With AM05, we obtain for tetragonal HfZrTi2O8 (No. 115) (-2.4% biaxial (110) strain at constant perpendicular cell length) a calculated E_g (direct) of 2.462 eV. With PET-OMAD-S+D3(BJ) (machine-learned potential), we obtain for trigonal ordered Sc0.5In0.5N (No. 156) a compression modulus of 144 GPa. With GFN1-xTB (tight binding), we obtain for 4H-silicon carbide (No. 186) (initial space group P63mc) an energy per atom referenced to the R3m structure of 10.57 meV per atom. Calculations on orthorhombic ordered InP0.875As0.125 (No. 42) with PET-OMat-S (machine-learned potential) yield a ΔE_f of -0.23 eV per atom. Calculations on CsKSiF6 (F-43m) (+0.75% uniaxial strain along [110]) with HSE06@PBE yield a calculated band gap E_g of 9.41 eV. With r2SCAN meta-GGA, we obtain for Ag2In (P63/mmc) a lattice constant a of 4.783 angstrom, a lattice constant c of 5.785 angstrom, a ρ of 9.579 g/cm^3 and a mean nearest-neighbor separation of 2.805 angstrom. With PET-OMat-S+D3(BJ) (machine-learned potential), we obtain for monoclinic MgScSe2I (No. 10) (same cell size and shape as MgAlSe2I) a compression modulus of 34 GPa. Calculations on monoclinic Y3Ni3Ga8 (No. 8) with DFT (PBE) yield a largest local magnetic moment (spin contribution) of 0.000 Bohr magnetons. With HSE06@PBE, we obtain for trigonal MgCdZn2O4 (No. 156) (under biaxial strain of +1.5% in the (0001) plane) a calculated E_g (direct) of 1.921 eV. Calculations on gold (under biaxial strain of -2.25% in the (001) plane) with EAM (force field) yield an E_strain of 4.355 meV per atom and a mean biaxial stress (tension positive) of -1.966 GPa. With HSE06 hybrid DFT, we obtain for monoclinic ordered Hf0.5Ti0.5I4 (No. 5) a calculated E_g (direct) of 1.937 eV. With Stillinger-Weber (force field), we obtain for monoclinic Cd4SSe2Te (No. 6) (under biaxial strain of -2% in the (001) plane) an E_strain of 7.355 meV per atom and a mean biaxial stress (tension positive) of -2.126 GPa.